DFT results

With r2SCAN, we obtain for Al3 N2 P1 [No. 119] (remark: without LO-TO splitting) a highest-frequency Γ mode without LO–TO splitting of 676 1/cm.
Calculations on Ag2 In1 Se6 Sr2 Y1 [No. 8] with r2SCAN (remark: doubtful) yield an isotropically averaged refractive index n(λ → ∞) of 2.785.